{"compound": "1T-HfS2", "space_group": "P-3m1", "system": "-4.5% uniaxial strain along [11-20]", "method": "r2SCAN+D3(BJ)", "remark": "doubtful: two programs disagree under rev-vdW-DF2", "300 K lattice thermal conductivity (LTC) transverse to the c axis [W/m·K]": 21.65, "phonon thermal conductivity along the c-axis at 300 K [W/m·K]": 2.937}
{"compound": "KZnSb", "space_group": "P63/mmc", "method": "DFT-PBEsol", "remark": "doubtful", "300 K lattice thermal conductivity (LTC) transverse to the c axis [W/m·K]": 3.861}
{"compound": "Be2Cd4SeTe5", "space_group": "P3m1", "method": "DFT-PBEsol", "remark": "doubtful", "300 K lattice thermal conductivity (LTC) transverse to the c axis [W/m·K]": 3.733, "mean electronic dielectric constant ε∞": 8.434, "polarization-averaged long-wavelength refractive index": 2.904}
{"compound": "HfSnS4", "space_group": "P-3m1, trigonal", "system": "(1+1) SL", "method": "r2SCAN+D3(BJ)", "300 K lattice thermal conductivity (LTC) transverse to the c axis [W/m·K]": 16.69}
{"compound": "InGa2Bi3", "space_group": "I-4m2, tetragonal", "method": "DFT-PBEsol", "remark": "doubtful; metallic, and in good metals electrons carry most of the heat; the lattice part leaves out scattering by electrons, so may be too high", "300 K lattice thermal conductivity (LTC) transverse to the c axis [W/m·K]": 4.368}
{"compound": "B2PSb", "space_group": "R3m, rhombohedral", "system": "+4.5% biaxial strain parallel to (0001)", "method": "DFT-r2SCAN", "remark": "doubtful: two programs disagree under PBEsol", "300 K lattice thermal conductivity (LTC) transverse to the c axis [W/m·K]": 56.64}
{"compound": "KCdP", "space_group": "P6_3/mmc, hexagonal", "method": "DFT-PBEsol", "remark": "doubtful", "300 K lattice thermal conductivity (LTC) transverse to the c axis [W/m·K]": 3.157}
{"compound": "CdCN2", "space_group": "R-3m, rhombohedral", "method": "DFT-r2SCAN", "remark": "doubtful: two programs disagree under PBEsol", "300 K lattice thermal conductivity (LTC) transverse to the c axis [W/m·K]": 6.408}
{"compound": "AlTe", "space_group": "R3m, rhombohedral", "system": "under an applied pressure of 8 GPa", "method": "rev-vdW-DF2", "remark": "doubtful: two programs disagree under rev-vdW-DF2", "300 K lattice thermal conductivity (LTC) transverse to the c axis [W/m·K]": 8.211}
{"compound": "Cd5HgSe6", "space_group": "P31m, trigonal", "method": "DFT-PBEsol", "remark": "doubtful", "300 K lattice thermal conductivity (LTC) transverse to the c axis [W/m·K]": 2.324, "mean phonon thermal conductivity κph at 300 K, excluding phonon-isotope scattering [W/m·K]": 2.470}
{"compound": "AgCuHgSiSe4", "space_group": "I-4, tetragonal", "method": "DFT-r2SCAN", "remark": "doubtful", "300 K lattice thermal conductivity (LTC) transverse to the c axis [W/m·K]": 0.772}
{"compound": "AgGaGeO4", "space_group": "I-4, tetragonal", "method": "DFT-PBEsol", "remark": "doubtful: two programs disagree under PBEsol", "300 K lattice thermal conductivity (LTC) transverse to the c axis [W/m·K]": 1.935}
{"compound": "Li2Be2PSb", "space_group": "P4mm", "method": "DFT-PBEsol", "remark": "doubtful: two programs disagree under PBEsol", "300 K lattice thermal conductivity (LTC) transverse to the c axis [W/m·K]": 6.024}
{"compound": "wurtzite CdSe", "space_group": "P63mc", "system": "+1.12% shear strain between [1-100] and [0001]", "method": "DFT-PBEsol", "remark": "doubtful", "300 K lattice thermal conductivity (LTC) transverse to the c axis [W/m·K]": 7.020, "experimental value": "unstrained CdSe (hexagonal, point group 6mm, P63mc): thermal conductivity = 6.2 W/(m K) (single crystal, in the basal plane, 293 K)"}
{"compound": "HfSnO4", "space_group": "P-42_1m, tetragonal", "method": "DFT-PBEsol", "remark": "doubtful: two programs disagree under PBEsol", "300 K lattice thermal conductivity (LTC) transverse to the c axis [W/m·K]": 15.97, "mean phonon thermal conductivity κph at 300 K, excluding phonon-isotope scattering [W/m·K]": 18.09}
{"compound": "LuAlWO6", "space_group": "P312, trigonal", "method": "DFT-r2SCAN", "remark": "doubtful: two programs disagree under PBEsol", "300 K lattice thermal conductivity (LTC) transverse to the c axis [W/m·K]": 7.340}
{"compound": "SrCd3C4N8", "space_group": "R-3m, rhombohedral", "method": "DFT-r2SCAN", "300 K lattice thermal conductivity (LTC) transverse to the c axis [W/m·K]": 3.338}